First-principles data

Task: estimate the DFT (r2SCAN) result for Sc6Ga5Sb [#65].
Answer: shortest Ga–Ga distance 2.85 angstrom, minimum Sc–Ga interatomic distance 2.90 angstrom and minimum Sc–Sb interatomic distance 3.03 angstrom

Task: estimate the r2SCAN+rVV10 shifted to the HSE06 gap result for FrHCl2 [Immm].
Answer: long-wavelength limit of the optical refractive index n_∞ 1.57, ion-clamped dielectric constant 2.48, index of refraction n for 589 nm light 1.59, zero-frequency electronic birefringence Δn(0) 0.152, birefringence at 589 nm 0.163 and Abbe number V_d 48

Task: estimate the DFT (r2SCAN) result for Ti6CoAl2 [P-62m].
Answer: E_form -0.30 eV/atom

Q: What does DFT (r2SCAN) give for Rh2TiIn [I4/mmm]?
A: The unscreened Drude plasma energy is 4.30 eV, the smallest eigenvalue of the unscreened plasma frequency tensor is 1.63 eV, the lowest plasmon energy is 12.73 eV, the opaque-surface solar absorptance α_sol is 44 %, the luminous transmittance of a 10 nm thick film is 19 % and the width of the hyperbolic region is 0.67 eV.

Task: estimate the DFT (r2SCAN) result for Ba3Ag3Ga [C2/m].
Answer: N(E_F) 0.66 per eV per atom

Q: What does DFT (r2SCAN) give for CuSeO3 [#2]?
A: The splitting between the top valence band and the next same-spin band is 0.02 eV.

Task: estimate the DFT (r2SCAN) result for LaRh4Ir2 [#139].
Answer: modulus of elasticity in shear 78.0 GPa, Young's modulus 209 GPa, Poisson ratio (ν) 0.34, mass per unit volume 13.6 g/cm³, bulk modulus of elasticity 222 GPa and universal anisotropy 0.72

Q: What does r2SCAN+rVV10 shifted to the HSE06 gap give for AcI2F [#160]?
A: The refractive index at 589 nm (E ⊥ c) is 2.04 and the n (E ∥ c, λ = 589 nm) is 2.10.

Task: estimate the hybrid DFT (HSE06) result for C11H10N2O2 [#4].
Answer: theoretical bandgap 4.38 eV

Task: estimate the DFT (r2SCAN) result for EuMg3Ge3 [Cmcm].
Answer: d(log moment)/d(log volume) 0.01 and bulk modulus of elasticity 53.4 GPa

Task: estimate the DFT (r2SCAN) result for PbCrPa2O8 [#65].
Answer: theoretical bandgap 0.12 eV

Task: estimate the r2SCAN+rVV10 result for LiHgOCl [Pmma].
Answer: theoretical min. direct gap (incl. SOC) 2.21 eV

Task: estimate the r2SCAN + spin-orbit coupling result for GaRhCl6 [#5].
Answer: spin-splitting energy ΔE (VB) 0.00 meV and conduction-band spin splitting 3 meV

Q: What does DFT (r2SCAN) give for YSc2As3 [#164]?
A: The electron occupation of the 4d subshell per yttrium atom is 2.0, the electron occupation of the 3d subshell per scandium atom is 1.7, the electron occupation of the 4s subshell per arsenic atom is 1.6, the band center ε_4s − E_F of occupied As states is -10.57 eV, the electron occupation of the 4p subshell per arsenic atom is 4.0 and the band center ε_4p − E_F of occupied As states is -2.50 eV.

Q: What does r2SCAN shifted to the HSE06 gap give for NaTi2SbO6 [#99]?
A: The long-wavelength limit of the optical refractive index n_∞ is 2.11, the ion-clamped dielectric constant is 4.45, the index of refraction n for 589 nm light is 2.17, the zero-frequency electronic birefringence Δn(0) is 0.070, the birefringence at 589 nm is 0.071 and the Abbe number V_d is 24.

Task: estimate the DFT (r2SCAN) result for LaGaAl [#12].
Answer: N_5d(E_F) of La in states/(eV·La atom) 0.67, N_4f(E_F) of La in states/(eV·La atom) 0.079, N_4s(E_F) of Ga in states/(eV·Ga atom) 0.031, N_4p(E_F) of Ga in states/(eV·Ga atom) 0.26 and N_3p(E_F) of Al in states/(eV·Al atom) 0.18

Q: What does r2SCAN+rVV10 give for C22H26Br2CuN2O4 [#2]?
A: The theoretical bandgap is 1.60 eV.

Q: What does r2SCAN+rVV10 give for TiP2S6 [Fdd2]?
A: The K/μ is 2.32, the longitudinal elastic wave velocity (v_l) is 3.29 km/s, the S-wave velocity V_S is 1.72 km/s, the average speed of sound is 1.93 km/s, the T_D is 197 K and the minimum lattice thermal conductivity κ_min is 0.44 W/(m·K).

Task: estimate the DFT (r2SCAN) result for ScCu6Ga4 [#187].
Answer: cell volume per atom 14.2 Å³ per atom

Q: What does r2SCAN+rVV10 give for GaAlBr4 [#52]?
A: The theoretical bandgap is 4.12 eV.

Task: estimate the r2SCAN+rVV10 result for C4H8AgBF4S2 [#2].
Answer: mean net atomic charge of Ag from Bader analysis 0.47 e, mean net atomic charge of B from Bader analysis 2.51 e, mean net atomic charge of C from Bader analysis -0.10 e, mean net atomic charge of H from Bader analysis 0.10 e, mean net atomic charge of S from Bader analysis 0.05 e and mean net atomic charge of F from Bader analysis -0.87 e

Task: estimate the DFT (r2SCAN) result for Sc2Rh2Zn [C2/c].
Answer: 44 component of the elastic stiffness tensor in Voigt notation 30.4 GPa, 55 component of the elastic stiffness tensor in Voigt notation 35.6 GPa, 66 component of the elastic stiffness tensor in Voigt notation 30.1 GPa, 15 component of the elastic stiffness tensor in Voigt notation -16.9 GPa, 25 component of the elastic stiffness tensor in Voigt notation 12.8 GPa and 35 component of the elastic stiffness tensor in Voigt notation 11.1 GPa

Q: What does DFT (r2SCAN) give for CaCoB14 [#74]?
A: The m*_DOS (electrons) is 0.70 m₀, the conduction band effective density of states N_c at 300 K is 1.5e+19 cm^-3, the energy offset of the next same-spin conduction band is 0.25 eV, the effective hole mass is 2.4 m₀, the valence band DOS mass is 3.4 m₀ and the effective density of states in the valence band at 300 K is 1.6e+20 cm^-3.

Task: estimate the r2SCAN+rVV10 result for La2SbP [#166] (remark: metallic, and in good metals electrons carry most of the heat).
Answer: K/μ 1.70, longitudinal elastic wave velocity (v_l) 4.53 km/s, S-wave velocity V_S 2.60 km/s, average speed of sound 2.89 km/s, T_D 274 K and minimum lattice thermal conductivity κ_min 0.55 W/(m·K)